Computed values

crystal	space group	functional	result
CaAuF<sub>6</sub>	No. 2	r²SCAN	elastic constant C<sub>24</sub> -0.1 GPa; elastic constant C<sub>25</sub> 1.7 GPa; elastic constant C<sub>26</sub> -5.8 GPa; elastic constant C<sub>34</sub> -20.0 GPa; elastic constant C<sub>35</sub> -3.9 GPa; elastic constant C<sub>36</sub> -2.0 GPa
TiCoRhSn	No. 216	r²SCAN	m(Ti) 0.09 Bohr magnetons; m(Co) 1.65 Bohr magnetons; m(Rh) 0.32 Bohr magnetons
Zn4SiS6	Cc	r2SCAN with spin–orbit coupling	bandgap (r2SCAN, SOC included) 2.22 eV
YPd<sub>2</sub>In<sub>2</sub>	No. 11	r²SCAN	Pd–In nearest-neighbor distance 2.65 Å; Y–Pd nearest-neighbor distance 2.91 Å